First-principles data

According to PET-OMat-S (machine-learned potential), NaScZn4P4 (P2/m) has a B0 of 69 GPa.

At the PET-OMAD-S (machine-learned potential) level, Sc2BN3 (C2/m) shows a B0 of 134 GPa.

According to PET-MAD-S 1.6 (machine-learned potential), Zn10SSe8Te (Cm) has a B0 of 60 GPa.

According to MACE-MPA-0 (machine-learned potential), Ge2Si5C5 (Cm) (remark: doubtful: it relaxed to a cell whose proportions differ from the given one's by over 8%) has a B0 of 134 GPa.

According to PET-OMat-S (machine-learned potential), TiNbGeSi3 (C222) has a B0 of 150 GPa.

According to WC, rock-salt SnTe (Fm-3m) has a B0 of 48 GPa. Experimentally, SnTe (Fm-3m) has a bulk modulus of 45.7 GPa (cubic, single crystal, 80 K, from single-crystal elastic constants).

According to r2SCAN meta-GGA, Rb2AuCuO2 (C2/m) has a B0 of 22 GPa.

At the PET-MAD-S 1.6 (machine-learned potential) level, TiNbSi4 (Amm2) shows a B0 of 139 GPa.

At the AM05 level, magnesium tin nitride (R3m) shows a B0 of 113 GPa.

At the MACE-MPA-0 (machine-learned potential) level, full-Heusler MnNi2In (lattice fixed to that of MnCu2In) shows a B0 of 89 GPa.

At the revPBE level, In2SbP (P-4m2) shows a B0 of 42 GPa.

According to PET-OMat-S (machine-learned potential), CuCo2Ni (P3m1) has a B0 of 175 GPa.

At the MACE-MPA-0 (machine-learned potential) level, PdPt3SiGe3 (Pm) shows a B0 of 144 GPa.

At the GGA-PBEsol level, AuBe (P2_13) shows a B0 of 166 GPa.

According to SevenNet-l3i5 (machine-learned potential), WSeO6 (P4mm) has a B0 of 85 GPa.

At the MACE-MPA-0 (machine-learned potential) level, AlB2-type hafnium diboride shows a B0 of 242 GPa. When it is measured, the bulk modulus is 210 GPa (298 K, derived from measured Young's and shear moduli; common value for TiB2, ZrB2 and HfB2).

At the MACE-MPA-0 (machine-learned potential) level, NaBaCePO6 (F-43m) shows a B0 of 134 GPa.

At the GGA-PBE level, fcc nickel shows a B0 of 196 GPa. When it is measured, the bulk modulus is 177.3 GPa (293 K, unmagnetised, soft).

According to PET-OMAD-S (machine-learned potential), TaNb5As6 (P-6m2) has a B0 of 155 GPa.

At the PET-OMat-S+D3(BJ) (machine-learned potential) level, BeHgZn2Te4 (I-42m) shows a B0 of 49 GPa.

At the PET-OMAD-S (machine-learned potential) level, Sn4S5Se3 (Cm) shows a B0 of 38 GPa.

At the GGA-PBE level, Ba2PbMoO6 (P4/mmm) shows a B0 of 84 GPa.

According to EAM (force field), Fe2CoPd2Ni3 (Pmm2) has a B0 of 153 GPa.

According to DFT-LDA, GaAlSbAs (R3m) has a B0 of 64 GPa.